Calculated properties

| crystal | symmetry | case | functional | remark | result |
|---|---|---|---|---|---|
| BaCa2Mg | P4/mmm | - | mBEEF | - | electronic density of states near the Fermi level (within about 0.2 eV) 1.193 states/eV per atom; Fermi-surface average of vF 2.850 10⁵ m/s |
| Ni6AuZn5 | P2/m | - | DFT-HSE06 | doubtful: it includes the strain energy of another functional's geometry | E_form -0.19 eV atom⁻¹ |
| Sn2Ge3SiN8 | Imm2 | bismuth atom occupying a germanium lattice site (4-fold site), 1/6 substitution | HSE12s | - | calculated largest Eg near the Fermi energy 0.462 eV; calculated energy gap between occupied and unoccupied states 0.000 eV |
| TaVW4 | P4/mmm | (110) facet, 4.4 Å thick layer | HSE12+SOC | - | work function φ 4.77 eV |